Computed values

crystal & space group & case & theory & remark & result \\
\hline
Y₂CTe & P6₃/mmc & - & r2SCAN+rVV10 & - & calculated bandgap 0.00 eV \\
ScCoSi (scandium cobalt silicide) & Pnma & - & r2SCAN meta-GGA & - & maximum local moment m_max 0.62 Bohr magnetons; saturation magnetization 0.00 T; unsigned degree of spin polarisation at EF 0.00 %; magnetic energy difference ΔE = E_other − EFM (lowest-energy other order) -8 meV per magnetic atom \\
In₇Te₁₀ (indium telluride) & R32 & (213̄1) face & r2SCAN meta-GGA & perhaps lowered by a distortion & surface energy σ 0.32 J/m2 \\
antiperovskite Ti₃TlN & - & (110) face & DFT (PBEsol) & - & surface energy σ 2.14 J/m2 \\
La₃GaO (lanthanum gallium oxide) & Pm3̄m & - & r2SCAN meta-GGA & - & ρ(300 K) for 8 nm × 8 nm wire (r2SCAN, SOC-corrected where applicable) 41.4 μΩ-cm; Drude momentum relaxation time of electrons at 300 K in r2SCAN, with any spin-orbit coupling correction included 10.7 fs; electrical resistivity due to phonon scattering at 77 K in the Ziman approximation, using r2SCAN with any correction for spin-orbit interaction 5.66 μΩ-cm; r²SCAN intraband plasma frequency with spin-orbit coupling correction, if any 3.95 eV; temperature coefficient of the phonon-limited resistivity at 300 K 0.355 % per K; ρ_max/ρ_min over directions (r2SCAN, SOC-corrected where applicable) 1.00 \\
MnP-type ruthenium arsenide & - & (111) face & r2SCAN meta-GGA & - & electron work function 4.57 eV \\
Zr₃HgO (zirconium mercury oxide) & Pm3̄m & - & r2SCAN+rVV10 & - & volume per atom 17.7 Å3/atom \\
CaIn4 & C2/m & - & r2SCAN+rVV10 & - & ΔEf -0.34 eV/atom \\
SrScIO₆ & P3̄1c & - & Boltzmann equation in r2SCAN & - & relative coherence contribution to the lattice thermal conductivity at 300 K (BTE, r2SCAN) 3.91 %; κL anisotropy (max/min) at 300 K from the r²SCAN phonon BTE 1.65; lattice contribution to the thermal conductivity along the least conducting axis at 300 K, calculated by solving the BTE with the r²SCAN functional 3.79 W/m-K; mean ratio of phonon line width to phonon frequency at 300 K (DFT-BTE, r2SCAN) 1.36 %; directionally averaged lattice contribution to the thermal conductivity at 300 K (DFT, r2SCAN) 5.43 W/m-K \\
Ac₃Cu₂Si₄ (actinium copper silicide) & C2/m & - & r2SCAN meta-GGA & - & shear modulus G 56 GPa; Young's modulus of elasticity 137 GPa \\
SrCuZnF₇ (strontium copper zinc fluoride) & P2₁/c & - & r2SCAN+U & - & ΔEf -2.71 eV/atom \\
CsCl-type RhZn & - & - & r2SCAN meta-GGA & - & net magnetization 0.00 μB/atom \\
Ba3Zn2As4 & C2/m & (11-2) surface & r2SCAN+rVV10 & - & electron work function 3.61 eV \\
Sr₃Sc₂Ge₃O₁₂ & Ia3̄d & - & HSE06 hybrid DFT & - & calculated direct band gap 5.26 eV; calculated Eg (with SOC) 5.25 eV; density 4.82 g cm⁻³; decomposition energy ΔEd (compound minus competing phases) -35 meV per atom \\
AgZn₂GaO₄ (silver zinc gallium oxide) & I4̄2m & (101) face & r2SCAN meta-GGA & - & ionization energy 5.86 eV \\
Ba₄LaO₅ (barium lanthanum oxide) & I4/m & - & r2SCAN meta-GGA & - & volume per atom 20.3 Å3/atom \\